DFT results

Calculations on α-PbO2-type TiO2 with 2 Zr substituted for Ti per 8 formula units (one quasi-random cell, stress-free, space group Pc) with r²SCAN+rVV10 (remark: not checked against measurements; the α-PbO2-type cell's phonons weren't tested) yield a smallest lattice constant of 4.687 angstrom, a second-longest lattice constant of 4.940 angstrom, a length of the longest unit-cell vector of 5.525 angstrom, a volume per formula unit of 31.98 Å³ and a maximum ionic displacement relative to the ideal sites of 0.22 angstrom.

Calculations on the reaction AlH(Cp)* → Al(Cp)* + H* on Al-terminated Al3Ta(110) with harmonic transition-state theory on optB88-vdW//rev-vdW-DF2 (remark: the same calculation in rev-vdW-DF2 missed its lab check on barriers; the saddle is mainly another motion than the bond's breaking) yield a log10 of the rate constant of the forward reaction in s⁻¹ at 200 °C of 7.1, a log10 of the rate constant of the forward reaction in s⁻¹ at 300 °C of 8.2 and a log10 of the rate constant of the forward reaction in s⁻¹ at 400 °C of 9.0.

Calculations on H2PO4⁻-mediated Si–N bond breaking in the Si(OH)3-NHSiH3 cluster model of silicon nitride in water (3 further explicit waters, etchant at 1 mol/L, associative path) with PBE0-D3(BJ)/SMD//B3LYP-D4 (remark: this method missed its lab check; ωB97M-V's Si-N barriers are far below those from measured etch rates) yield a ΔG‡ at 25 °C (maximum rise in G from the reactants or any prior minimum) of 60.3 kJ/mol and a log10 of the reaction rate per bond in 1/s from the Eyring equation at 25 °C with 1 M etchant of 2.2.

Calculations on an In atom (with a share of the trapped electrons; neighbours O at 2.15, 2.18 and 2.36 Å; H at 1.99 Å; nearest metal Zn at 2.87 Å; 1.85 Å from the defect) at an O vacancy holding one H (charge -1; as H on metal; the missing O was bonded to 3 In and 1 Zn; nearest metals In at 1.8 Å, In at 2.0 Å, Zn at 2.1 Å, In at 3.2 Å and In at 3.4 Å) in amorphous indium zinc oxide with an atomic In:Zn ratio of 2:1 with HSE06 on r²SCAN geometries (remark: such values missed their lab check, which had only other elements; a learned potential made the glass; it may ionize in a larger cell; metals trap two of the electrons, and in HSE06 such forms are almost never as stable as charge +1; includes a lasting rearrangement of the glass; the sign means little, as η is near 1) yield a ¹¹⁵In quadrupolar coupling constant C_Q of -188 MHz and an asymmetry parameter η of the electric field gradient tensor of 0.92.

With r²SCAN-D4//ωB97X-D3(BJ), we obtain for the gas-phase dissociative ionization e⁻ + ZrMeCl3 → ZrCl3 + CH3⁺ + 2 e⁻ (remark: not checked against measurements) a thermochemical reaction threshold ΔE(0 K) of 13.00 eV.

Calculations on Ru(dmbd)(CO)3 adsorbed on Ru/Si-terminated CsCl-type RuSi(110) (dmbd: 2,3-dimethylbutadiene) with optB88-vdW//rev-vdW-DF2 (remark: the same calculation in rev-vdW-DF2 missed its lab check on binding energies) yield an adsorption free energy in the harmonic approximation at 200 °C and 10 Pa of 0.45 eV, an adsorption free energy in the harmonic approximation at 300 °C and 10 Pa of 0.73 eV and an adsorption free energy in the harmonic approximation at 400 °C and 10 Pa of 1.00 eV.

With transition-state theory on HSE06-D3(BJ)//r²SCAN+rVV10, we obtain for the etch step (*O)2SiF2 + CHF3(g) → (*O)SiF3 + *OCHF2 (CHF3 breaking the Si-O back bond; once the site has reacted with 1 HF) on α-cristobalite SiO2(101) surface with a coverage of 4.9 F/nm² (1.63 nm² cell) (remark: r2SCAN+rVV10 missed its lab check on barriers) a log₁₀[r(1 Torr, 25 °C)/s⁻¹] for reaction from the gas phase (r per free site) of -45.5, a log₁₀[r(1 Torr, 250 °C)/s⁻¹] for reaction from the gas phase (r per free site) of -25.4, a log₁₀[r(1 Torr, 600 °C)/s⁻¹] for reaction from the gas phase (r per free site) of -14.4, a decadic logarithm of the barrier-crossing rate constant in s⁻¹ from the adsorbed state at 25 °C of -37.3 and a decadic logarithm of the barrier-crossing rate constant in s⁻¹ from the adsorbed state at 250 °C of -16.3.

With rev-vdW-DF2, we obtain for the CH3CN* + O* → CH2CN* + OH* step on the (110) surface of W a d_TS(C-H), breaking bond of 1.52 angstrom, a forming H-O bond distance at the TS of 1.17 angstrom, a magnitude of the imaginary vibrational wavenumber at the saddle point, slab kept rigid of 1175 1/cm, a net charge on the adsorbate at the saddle point (Bader partitioning) of -2.25 e and a zero-point energy correction to the forward activation energy of -0.16 eV.